FePd8Cu2 (C2/m) by EAM (force field) => volume 14.0 Å³ per atom